formula, system, method, remark, result
otherwise H-saturated Si(110), "reaction SiH2Cl2(g) → SiHCl2* + H* (dissociative adsorption) at two top atoms that surface each other across a trough (bare Si and bare Si), 1.25 nm² cell", r2SCAN+rVV10, -, "ZPE shift of the forward reaction barrier, from the adsorbed state -0.05 eV; zero-point vibrational energy (ZPVE) correction to the TS energy, relative to the separated reactants -0.04 eV; zero-point vibrational contribution to ΔE_ads in the pre-reaction state 0.00 eV; ΔZPE of reaction (separated reactants → product) 0.03 eV"
amorphous SiO2 with 4.1 OH per nm², "etch step (*O)2SiF2 + HF(g) → (*O)SiF3 + *OH (HF breaking the Si-O back bond, with a neighbouring group of the surface as the proton's relay), at a site where one Si atom starts bonded to F at 1.58, F at 1.58, O at 1.59, O at 1.61 Å, 1.45 nm² cell", r2SCAN+rVV10, "one patch of a glass that a learned potential made; one site of one small amorphous model; the surface is metastable, as it has a lower form", "difference in zero-point energy between the transition state and the adsorbed state (TS minus adsorbed) -0.11 eV; ZPE correction to E_TS (referenced to separated reactants) -0.01 eV; change in zero-point energy on adsorption, before reaction 0.1 eV"
"H-covered Si(001)-2×1, with its top two layers of Ge", "reaction H* + H* → H2(g) (recombinative desorption; both atoms leave one Ge atom) with both atoms from the first of two neighbouring top atoms that aren't dimerised (GeH-H and GeH-H), 2.36 nm² cell", r2SCAN+rVV10, -, "ΔE_ZPE of activation -0.12 eV; change in the reaction energy on including ZPE, with the products fully separated -0.13 eV"